DFT-r2SCAN gives Ti2RhAu in I4/mmm a maximum sphere-projected spin moment of 0.60 μB.